bcc Au
functional: GGA-PBE
DOS near E_F (about ±0.2 eV): 0.292 states/eV per atom
average Fermi velocity: 13.76 10⁵ m/s
elastic tensor component C11: 133.8 GPa
elastic tensor component C12: 143.1 GPa
elastic tensor component C44: 55.50 GPa

CuSnO2, sheet
functional: RPBE
DOS near E_F (about ±0.2 eV): 0.249 states/eV per atom

WMoN2 (space group P63/mmc), +3% uniaxial strain along [1-100], other dimensions held
functional: GGA-PBEsol
DOS near E_F (about ±0.2 eV): 0.372 states/eV per atom
σ (uniaxial, tension positive): 17.83 GPa

CdSiAsCl (space group P3m1), on the lattice of CdSiSbCl
functional: LAK
DOS near E_F (about ±0.2 eV): 0.231 states/eV per atom